First-principles data

Task: estimate the GGA-PBEsol result for the (11-20) surface of RbMgRhCl6 (P312) (9.4 Å film).
Answer: theoretical smallest valence-to-conduction band gap at the same k-point 0.866 eV

Q: What does r²SCAN give for a neutral Sc vacancy in ScHfPtPd (F-43m) (32-atom cell)?
A: The average outward displacement of the defect's nearest neighbors is 0.176 angstrom and the greatest distance moved by any host atom is 0.183 angstrom.

Task: estimate the optB88-vdW result for triclinic Sr$_4$Ta$_2$PN$_5$ (No. 1) (close pair) (remark: doubtful: it includes the strain energy of another functional's geometry).
Answer: binding energy E$_b$ of the defect pair (negative for attraction) -0.554 eV

Task: estimate the HSE result for monoclinic Hf$_2$TiN$_2$ (No. 12) (remark: doubtful: it includes the strain energy of another functional's geometry).
Answer: formation energy -1.5 eV atom⁻¹